First-principles data

1. Ni<sub>7</sub>Zn<sub>6</sub>Ge<sub>2</sub> in No. 227: r2SCAN magnetic moment per atom 0.00 μB/atom